Crystal  Symmetry  Case  Method  Result
PtCuTe4  P2/m  -  r2SCAN  density of states within about 0.4 eV of the Fermi level 0.472 states/eV per atom
Ta7V6  R-3m  (10-11) surface, 8.6 Å film  HSE06  density of states within about 0.2 eV of the Fermi level 0.756 states/eV per atom
211 MAX phase Ta2AlC  -  Re_{Al} center, 1 in 8  HSE06  density of states within about 0.4 eV of the Fermi level 0.316 states/eV per atom
Sr2Cu3S2O3  Imm2  -  MACE-MPA-0 (machine-learned potential)  volume 16.1 Å³/atom